First-principles data

With RPBE ΔSCF on r²SCAN+rVV10 geometries, we obtain for a Nb atom (in Cl4Nb; bonded to 4 Cl, and to O and 2 Ir of the surface) of reacted NbCl5 (split into Cl4Nb (on Ir and O) and Cl (on Ir)) on (2×2) phase of fcc-site O on Ir(111) at 1/4 ML coverage (at a coverage of 0.98/nm²) (remark: its lab check passed, but had no case like this; its calibration, in a metal, may not carry over; other products may be lower; less sure for a transition metal in a compound) a Nb 3d5/2 core-level binding energy (CLBE, Fermi-level reference, aligned to one measured peak) of 204.73 eV.